| formula | symmetry | functional | result |
|---|---|---|---|
| AuCOCl | Cmcm | r2SCAN+rVV10 | energy above hull 147 meV/atom; cohesive energy 4.45 eV/atom; density 5.32 g/cm³; formation energy with spin-orbit coupling -0.526 eV/atom |
| C20H20CoN6O10 | P-1, triclinic | r2SCAN+rVV10 | site moments (Co) 2.58 μB |
| double perovskite Cs2CuSbBr6 | - | r2SCAN+rVV10 | electron effective mass 0.28 electron masses |
| In5GaSn4 | P4/mmm, tetragonal | DFT-r2SCAN | mean Bader basin volume (In) 25.1 Å³; mean Bader basin volume (Ga) 22.6 Å³; mean Bader basin volume (Sn) 28.3 Å³ |
| UGeS | P4/nmm | DFT-r2SCAN | sizes of spin moments (with spin-orbit coupling, U) 1.99 μB |
| AcPaS4 | P4/mmm, tetragonal | r2SCAN+rVV10 | mean Bader charge (Ac) 2.08 e; mean Bader charge (Pa) 2.39 e; mean Bader charge (S) -1.12 e |
| Mg7NiO8 | P4/mmm, tetragonal | r2SCAN+U shifted to the HSE06 gap | onset of direct absorption at 1 per μm 5.53 eV; theoretical onset above band gap 0.20 eV; onset of direct absorption at 10 per μm 5.59 eV; direct absorption at 589 nm 0.00 per μm; efficiency of an ideal solar cell 0.5 μm thick by direct absorption 0.0 % |
| Cs2NaTlI4 | P2/m, monoclinic | r2SCAN+rVV10 | electron effective mass 0.60 electron masses |